r²SCAN+rVV10 predicts that Rb2AgTaSe4 (Fddd) has a formation energy per atom of -1.08 eV per atom.
r²SCAN predicts that Ag2SeCl (P21/c) has a formation energy per atom of -0.36 eV per atom.
r²SCAN+rVV10 gives Rb3KBr4 (Cmmm) a formation energy per atom of -1.98 eV per atom.
r²SCAN+rVV10 gives Rb3K2CuSb2 (R-3m) a formation energy per atom of -0.49 eV per atom.
r²SCAN gives AuPu(PO4)2 (C2/m) a formation energy per atom of -2.21 eV per atom.
r²SCAN+rVV10 gives Rb2Li2PaTe4 (C2/m) a formation energy per atom of -1.26 eV per atom.
r²SCAN predicts that MgNi9In2 (R-3m) has a formation energy per atom of -0.03 eV per atom.
r²SCAN gives Gd2Ni17 (P63/mmc) a formation energy per atom of -0.16 eV per atom.
r²SCAN predicts that TiPt2Zn (I4/mmm) has a formation energy per atom of -0.91 eV per atom.
r²SCAN+U predicts that Cu2CoF6 (Cc) has a formation energy per atom of -1.93 eV per atom.
r²SCAN gives Zr3Fe4Ge4 (Immm) a formation energy per atom of -0.48 eV per atom.
r²SCAN+rVV10 gives AuGeTe (Pmn21) a formation energy per atom of -0.02 eV per atom.